RbK2Ag3Bi2 (R-3m) was studied in r²SCAN+rVV10, where its effective mass of electrons in the (001) plane equals 0.18 m₀ and its electron m* (∥ c) equals 1.6 m₀.
Within r²SCAN+rVV10, InSnF3 (P21/m) is found to have an enthalpy of formation of -2.17 eV/atom.
Ba2GaRuO6 (Fm-3m) was studied in r²SCAN, where its me* equals 1.60 m₀.
Within r²SCAN+U, Cs2PuO3 (Cmc2_1) is found to have a volume per atom of 23.9 Å^3/atom.